Compound, Space group, System, Method, Remark, Result
HCHO(ads) → HCO(ads) + H(ads) on Ir(111) at a CH precoverage of 3.9 nm⁻², -, lateral cell area: 1.03 nm², rev-vdW-DF2, this method missed its lab check on clean surfaces' barriers; the saddle is mainly another motion than the bond's breaking, activation barrier relative to the adsorbed reactant 0.13 eV; reverse activation energy relative to the separately adsorbed products 0.70 eV
phosphorus–argon neutral-atom pair in isolation, -, lowest unrestricted SCF solution located, scalar-relativistic r2SCAN, -, net number of unpaired electrons at 0.45 Å 1; net number of unpaired electrons at 0.5 Å 1; net number of unpaired electrons at 0.6 Å 1; net number of unpaired electrons at 0.7 Å 1; net number of unpaired electrons at 0.8 Å 3; net number of unpaired electrons at 0.9 Å 3
lone molybdenum adatom on a pseudomorphic Ir monolayer film on Ru(0001), -, -, r2SCAN+rVV10, the added element's arrangement is assumed, nearest Ir neighbor distance in the transition-state geometry of the most favorable hop 2.29 angstrom; elevation above the unadsorbed surface's outermost atom at the activated state of the easiest hop 1.79 angstrom; net Bader charge at the saddle point of the lowest-energy hopping path 0.79 e; size of the adatom's Hirshfeld spin moment at the activated state of the easiest hop 0.00 Bohr magnetons
gas-phase reaction ScCl3 → ScCl2 + Cl, -, -, a collision-limit estimate on r2SCAN-D4//PBE0-D3(BJ) with Lindemann falloff, not checked against measurements, "lg(k_upper / s⁻¹) at 300 °C, 100 Pa of N2 -31.6"
cubic diamond (C), -, "substitutional Se dopant, 1E20 defects/cc, defect charge +2, free-carrier scattering off", r2SCAN + T-matrix and Boltzmann transport, this method missed its lab check on dopants that give free carriers, mean phonon-defect scattering rate τ⁻¹ at 4 THz from the mass perturbation V_M alone 1.9 ns⁻¹; mean phonon-defect scattering rate τ⁻¹ at 6 THz from the mass perturbation V_M alone 18 ns⁻¹; mean phonon-defect scattering rate τ⁻¹ at 8 THz from the mass perturbation V_M alone 200 ns⁻¹; mean phonon-defect scattering rate τ⁻¹ at 12 THz from the mass perturbation V_M alone 200 ns⁻¹; mean phonon-defect scattering rate τ⁻¹ at 16 THz from the mass perturbation V_M alone 71 ns⁻¹; mean phonon-defect scattering rate τ⁻¹ at 24 THz from the mass perturbation V_M alone 75 ns⁻¹
1T-HfS2, P-3m1, interstitial As, r2SCAN+rVV10, -, "nearest-neighbour distance d_NN of As (neighbour: S), charge +1 2.65 angstrom; nearest-neighbour distance d_NN of As (neighbour: S), charge -1 2.22 angstrom"
beta-SiC, -, "Si vacancy, 3C polytype, charge +1, spin 1/2, about C2v symmetry, nucleus: Si with 4 C at 1.86 to 1.90 Å, 3.72 Å from the atom with the most spin, mean of 4 alike", PBEsol on HSE06 geometries, "a lower, rearranged state exists; the state is in doubt; may be spin-contaminated; the isotropic part lacks core polarization", isotropic hyperfine interaction with the ²⁹Si nucleus -3.99 MHz; silicon-29 dipolar hyperfine coupling constant (A∥ − A_iso)/2 -0.17 MHz
dissociation of adsorbed Ni(CH2CHCH) into Ni* and CH2CHCH* on Ni(111), -, -, rev-vdW-DF2, this method missed its lab check, activation barrier relative to the adsorbed reactant 0.32 eV
cubic Al, Fm-3m, "V(Al)-mediated Zr(Al) diffusion, path: the lowest for long-range travel", RPBE, the same calculation in PBEsol missed its lab check, "ΔP_min, lowest principal value of the transition-state elastic dipole tensor less the orientational average of the ground-state one (P > 0 for expansion) -4.4 eV; intermediate principal value of the saddle-point elastic dipole tensor relative to the orientation-averaged ground state (positive = expansive) -2.6 eV; largest principal value of the saddle-point elastic dipole tensor relative to the orientationally averaged ground-state dipole tensor (positive for lattice expansion) 5.8 eV"
relaxed Si0.5Ge0.5(001) capped with SiO2, -, "Si atom (bonded to 1 O at 1.67 Å, 2 Ge at 2.39 to 2.43 Å and 1 Si at 2.43 Å; 1.3 Å into the Si0.5Ge0.5 from the interface) in a stack", PBEsol ΔSCF on HSE06 geometries, atoms' shifts narrowly missed their lab check; one small model of the interface; the alloy is an ordered stand-in; the frozen core made Si's shifts 12% too large in test molecules, Si 2p binding energy shift relative to the average inside the Si0.5Ge0.5 layer 0.78 eV; initial-state contribution to the Si 2p core-level shift relative to the mean line inside the Si0.5Ge0.5 0.54 eV; final-state (relaxation) component of the Si 2p chemical shift referenced to the mean peak position inside the Si0.5Ge0.5 0.24 eV
a free-standing (110) film of 5 cation layers cut from polar orthorhombic (Pmn21) HfO2, -, "indexed on a 3.4 × 5.1 × 3.8 Å cell, with 4 H2O taken up on each face per 47 Å² cell", r2SCAN on r2SCAN+rVV10 geometries, not checked against measurements; sensitive to the arrangement of H, abs(E_vac(top face) − E_vac(bottom face)) 0.01 eV
otherwise H-covered Si(001)-2×1, -, "band of the bend of H bonded to two Si (the lower in wavenumber of 2 such; one mode per cell) at the reacting site after the step Cl* + H* → HCl(g) (with both atoms from the first of two neighbouring top atoms that aren't dimerised (SiH-Cl and SiH-H); each site atom also has an outer H), 2.4 nm² cell", DFT (PBEsol), the product may have lower forms, harmonic wavenumber 534 1/cm
reaction TiCpCl3* → TiCpCl2* + Cl* on Al-terminated Al3Ti(110), -, -, optB88-vdW//rev-vdW-DF2, the same calculation in rev-vdW-DF2 missed its lab check, activation barrier relative to the adsorbed reactant 0.29 eV; E_TS relative to the gas-phase reactant -0.78 eV
amorphous Ga2O3, -, "O atom (neighbours Ga at 1.92 Å (which has 4 O), Ga at 1.99 Å (5 O), Ga at 2.02 Å (5 O); 2.51 Å from the defect) at interstitial H (charge -1; as H on metal; nearest metals Ga at 1.7 Å, Ga at 1.8 Å, Ga at 2.6 Å, Ga at 3.2 Å and Ga at 3.4 Å)", LAK on r2SCAN geometries, such values missed their lab check; a learned potential made the glass; usually not the lowest form at this charge, ¹⁷O quadrupole coupling constant (C_Q) -3.20 MHz; η (EFG) 0.69
amorphous In-Zn oxide (In:Zn = 5:1), -, "O atom (bonded to 3 In and 1 Zn; 3.10 Å from the defect) at an O vacancy (charge +2; the missing O was bonded to 4 In; nearest metals In at 2.1 Å, In at 2.2 Å, In at 2.3 Å, In at 2.3 Å and In at 3.4 Å)", LAK on r2SCAN geometries, such values missed their lab check; a learned potential made the glass; includes a lasting rearrangement of the glass, ¹⁷O quadrupole coupling constant (C_Q) 5.51 MHz
non-crystalline Al2O3 carrying 7.2 OH per nm² of surface, -, "N atom (in C10H31N5Ta; bonded to H, 2 C and Ta; donating an H bond to O) of reacted Ta(NMe2)5 (turned into C10H31N5Ta (with H from the slab, on O)), adsorbed at an areal density of 0.45/nm²", r2SCAN ΔSCF on r2SCAN+rVV10 geometries, "not checked against measurements; one small patch, and a learned potential made the glass; the surface is metastable, as it has a lower form; other products may be lower", "core-level N 1s binding-energy shift (relative to N bonded to 2 C and Ta in gaseous Ta(NMe2)5, the mean over its unlike such atoms) 1.67 eV; initial-state part of the N 1s shift (relative to N bonded to 2 C and Ta in gaseous Ta(NMe2)5, the mean over its unlike such atoms) 1.80 eV; final-state (screening) part of the N 1s shift (relative to N bonded to 2 C and Ta in gaseous Ta(NMe2)5, the mean over its unlike such atoms) -0.13 eV"
gaseous PCl3, -, name: phosphorus trichloride, B2GP-PLYP-D3(BJ)//ωB97X-D3(BJ), -, IP_vert 10.36 eV
the second intermediate in the aqueous cleavage of the Si-O bond of Si(OH)2F-OSi(OH)3 (a cluster model of SiO2) by H3PO4 with H3O⁺, -, "3 further explicit waters, etchant at 1 mol/L, its parts already together, associative path; at this point: adduct", ωB97M-V/SMD//B3LYP-D4, -, Si-O Wiberg bond order (bond to the leaving group) 0.34; IAO charge on the central Si atom 1.94 e; leaving O atom charge (IAO) -0.84 e
amorphous Si3N4 with 4.3 NH2 and 4.3 NH per nm², -, "reaction Ru(tmm)(CO)3 → Ru(tmm)(CO)2* + CO (Ru(tmm)(CO)3 = tricarbonyl(trimethylenemethane)ruthenium), 1.16 nm² cell", ωB97M-V//r2SCAN+rVV10, r2SCAN+rVV10 missed its lab check on barriers; its edge-sharing tetrahedra may be unusually reactive; one patch of a glass that a learned potential made; the slab has a lower form, energy barrier with respect to the adsorbed state 1.57 eV; E_TS relative to the separated reactants 0.85 eV
a free-standing (110) film of 7 cation layers cut from zinc blende (F-43m) AlN, -, "indexed on a 4.4 × 4.4 × 4.4 Å cell, bare", one-shot HSE06 on r2SCAN+rVV10 orbitals and geometries, not checked against measurements; the k-mesh can miss a band edge, two-surface average ionization energy (IE) 6.39 eV; mean of the top- and bottom-surface EAs 2.57 eV; calculated E_gap (counting any surface states) 3.82 eV
MoF5, C2/m, -, optB88-vdW//rev-vdW-DF2, has imaginary modes; open d shells are described poorly without a U; only collinear orders in a small cell were searched, total magnetization per formula unit 0.00 Bohr magnetons; max. atomic moment 0.72 Bohr magnetons
dissociative ionization of gaseous SiF(NH2)3 by electron impact to give SiF(NH2)2 + NH2⁺ + 2 e⁻, -, -, PBE0-D3(BJ)//ωB97X-D3(BJ), not checked against measurements, thermodynamic threshold (T = 0 K) 15.79 eV
"fragmentation of cyclo[C(CH2CH3)(SiI2)CHCHCHCH] into ethylcyclopentadienyl and SiI2 (all species adsorbed) on the (011) plane of IrSi (Si termination, axes ordered b < a < c)", -, -, rev-vdW-DF2, "a lower path, on which other bonds change too, may exist", r(C···Si) of the scissile bond in the transition structure 2.77 angstrom; modulus of the imaginary harmonic frequency of the transition structure on a rigid slab 137 1/cm; q_Bader(ads) at the TS -0.72 e; ZPVE correction to the forward barrier height -0.07 eV
cubic ZrN, -, F at the N position, RPBE, not checked against measurements, "defect relaxation volume 5.0 Å^3; dE_f/dε for biaxial strain in the (001) plane, tension positive -117 meV/%; slope of defect formation energy vs. axial tensile strain, uniaxial stress in the [100] direction -48 meV/%"